crystal  symmetry  system  theory  remark  computed bandgap [eV]
Fe2As2TeSe  P-1  -  r²SCAN  -  0.82
MnCsBr3  P6_3/mmc  -  r2SCAN+SOC  not the ground state  2.22
Ga6Al2TeS5Se2  Cm  -  GW (G₀W₀@PBEsol)  -  1.79
ZrAgAl  P-6m2  (11-20) surface, 4.5 Å film  GGA-PBEsol  -  0.00